First-principles data

bare AlN(10-10), surface Al atom (bonded to 3 N, and to As of the adsorbate; 0.1 Å below the adsorbate-free surface's top heavy atom) beside intact adsorbed AsH3, coverage 1.08 per nm²
functional: r2SCAN on r2SCAN+rVV10 geometries
remark: at best metastable, as a reacted form is lower
ground-state partial charge on Al from Bader analysis: 2.35 e
Al Bader charge (core-hole state, incl. hole charge): 2.48 e